Calculated properties

[r2SCAN on a learned potential's paths] MgGa2SnN4 (I-42m), Mg migration by the interstitial mechanism, charge: 2, path: the easiest: diffusion energy barrier = 2.19 eV
[r2SCAN] MgCo2B2 (I4/mmm), (101) surface, ending in Co over B and, on the other side, ending in Mg over Co: mean surface excess energy per unit area = 2.82 J m-2, average tensile surface stress (τ_11 + τ_22)/2 = 2.6 N/m
[r2SCAN with HSE06 band edges] CuGePS (R3m), aluminum incorporated on the germanium sublattice: ε(0/1−) − E_v = 0.05 eV, E_c − ε(0/1−) = 0.59 eV
[DD-RSH-CAM] Mg4TeSe2S (P-4m2), Li on Mg's site, site 2g at 0 0.5 0.15 (remark: further charges may be stable): ε(0/1−) − E_v = 1.13 eV, E_c − ε(0/1−) = 2.50 eV
[PBE0] c-boron nitride, complex formed by carbon incorporated on the nitrogen sublattice and a hydrogen interstitial defect: ε(0/2−) − E_v = 5.78 eV
[r2SCAN] GeO2 (P42/mnm), P migration by the interstitial mechanism, rutile, charge +5 (remark: r2SCAN's barrier changed by +0.40 eV from the smaller supercell to the larger, so it may not be converged in the cell's size): energy barrier for migration along [0 0 1] = 1.69 eV, upper limit on E_mig for 3D diffusion = 2.54 eV
[r2SCAN] Mn₁₂Tm (I4̄m2), Al in dilute solid solution (remark: it replaces Mn; with a chemical potential of 0.0 eV for the replaced atom): dissolution energy from the elemental solute = -0.62 eV
[HSE06] Na₂HfO₆H₆ (R3̄), (101̄1) surface plane, H-terminated, with O and Na beneath, from the bulk band edges: ionisation energy = 6.18 eV
[r2SCAN+rVV10] Pb5Sb2S8 (P-3m1): shortest Sb–S bond length = 2.69 Å, shortest Pb–S bond length = 2.94 Å
[r2SCAN with HSE06 band edges] Ga3Al2P3S3 (Pmm2), O on P's site, site 2g at 0 0.17 0.24 (remark: further charges may be stable): E_ZPL (hole capture, initial charge -1) = 1.41 eV, reorganization energy for hole capture by the q = -1 defect = 0.84 eV, average phonon energy ⟨ħω⟩ for hole trapping at a defect of charge -1 = 21 meV, lower bound on the HR factor for hole capture at charge -1 = 40.3, classical NMP hole-capture barrier (initial charge state -1) = 0.10 eV, peak photon energy emitted if hole capture by the -1 charge state is radiative = 0.57 eV
[r2SCAN+rVV10 with HSE06 band edges] SmCsSiS₄ (P2₁2₁2₁), nitrogen incorporated on the sulfur sublattice, 4a site, fractional coordinates 0.11, 0.25, 0.85, growth limit where the defect forms most readily: defect formation enthalpy with the Fermi energy at midgap = 1.91 eV
[r2SCAN] Ga₂Pu (P6/mmm), (101̄0) surface plane, Ga-terminated, with Pu beneath: tensile surface stress τ averaged over in-plane directions = 1.7 N/m
[r2SCAN] Mg₂Si₂AsP₃ (C2), (301̄) surface plane, P-terminated, with Mg₂Si₂AsP beneath: calculated surface bandgap E_g = 0.91 eV
[r2SCAN with HSE06 band edges] HgCu₂SiTe₂S₂ (C2), nitrogen incorporated on the sulfur sublattice, under the most favorable growth conditions for the defect: defect formation enthalpy with the Fermi energy at midgap = 2.74 eV
[r2SCAN] CoTiGe (P6̄2m), (0001) surface plane, Ti₃Ge-terminated, with Co₃Ge₂ beneath: work function Φ = 4.02 eV
[r2SCAN with HSE06 band edges] spinel zinc rhodium oxide, aluminum incorporated on the zinc sublattice (remark: further charges may be stable): FWHM at 300 K of the luminescence from hole capture by a centre of charge 0 = 0.50 eV
[r2SCAN+rVV10] Y₈SiTe₄Se₃ (R3̄m), (0001) surface plane, terminated by 4 Y, with SiSe₃ beneath and, on the other side, terminated by 4 Te, with 4 Y beneath: mean surface excess energy per unit area = 1.34 J m-2, average tensile surface stress (τ_11 + τ_22)/2 = 0.4 N/m
[r2SCAN] 8H-zinc sulfide, neutral zinc-site vacancy, Wyckoff 2b, x = 1/3, y = 2/3, z = 0.75, under zinc-rich conditions: formation energy before relaxation = 4.79 eV
[r2SCAN with HSE06 band edges] orthorhombic Cu₂BaSe₂, selenium self-interstitial (remark: further charges may be stable): ε(0/2−) − E_v = 1.56 eV, E_c − ε(0/2−) = 0.13 eV
[HSE06] zinc-blende CdTe (F-43m), Cl on Te's site next to Cl on Te's site (remark: the host may rearrange around Cl_Te–Cl_Te(0)): net spin magnetic moment m_s at defect charge 0 = 0 μB
[HSE06] BiAlB₂O₆ (C2), (001) surface plane, terminated by a half layer of Bi, with O beneath, from the bulk band edges: conduction band minimum below the vacuum level = 0.72 eV
[r2SCAN+rVV10] Sb₈Se₉S₃ (P1̄), (001) surface plane, terminated by 2 Se, with 2 Sb and 2 Se beneath, from the bulk band edges: conduction band minimum below the vacuum level = 4.20 eV
[r2SCAN] Co₃ZrB₂ (P6/mmm), neutral zirconium-site vacancy, under zirconium-rich conditions (remark: Another defect let the crystal relax to a form that is 6 meV per atom lower, so the crystal may be unstable, though in a metal so small a gain may come from the sampling of k-points): formation energy before relaxation = 5.14 eV
[HSE06] BeZnTe₂ (Pmn2₁), aluminum incorporated on the zinc sublattice: ε(1+/1−) − E_v = 2.23 eV, E_c − ε(1+/1−) = 0.39 eV